Computed values

ZnCu<sub>2</sub>CrN (space group P4/mmm)
functional: LDA
net spin moment: 0.2 μB per atom

hexagonal tungsten carbide (space group P-6m2), -1.2% [1-100] uniaxial strain
functional: HSEsol
density of states within about 0.2 eV of the Fermi energy: 0.089 states/eV per atom
strain energy E<sub>s</sub>: 3.471 meV per atom
axial stress under uniaxial loading (tensile positive): -9.106 GPa

CuInSnSe4 (space group Imma)
functional: r2SCAN
theoretical density: 6.003 g/cm3
average nearest-neighbor distance: 2.520 Å
lattice parameter a: 7.814 Å
b lattice parameter: 7.852 Å
unit-cell edge length c: 11.05 Å
⟨d<sub>NN</sub>⟩ (Se site, 4-fold coordination): 2.667 Å
expt.: CuInSnSe4 (tetragonal): density = 5.58 g/cm³ (calculated from X-ray cell)

MgCdZn2O4 (space group R3m), -1% uniaxial strain along [0001]
functional: r2SCAN
volume: 13 Å³/atom

PbNb<sub>6</sub>Ti (space group Amm2)
functional: MACE-MPA-0 (machine-learned potential)
remark: without LO-TO splitting
ω<sub>max</sub>(Γ): 229 cm-1

Ir<sub>2</sub>ZrSiGe (space group I4mm), -1.5% [001] uniaxial strain
functional: r2SCAN
volume: 16 Å³/atom

GaPtMo (space group Cmmm), +2% [100] uniaxial strain
functional: PBEsol
volume: 15 Å³/atom

Ag2BiSbSe4 (space group Cmme)
functional: r2SCAN
theoretical density: 7.325 g/cm3
average nearest-neighbor distance: 2.864 Å
lattice parameter a: 8.224 Å
b lattice parameter: 11.55 Å
unit-cell edge length c: 8.233 Å
⟨d<sub>NN</sub>⟩ (Bi site, 6-fold coordination): 2.915 Å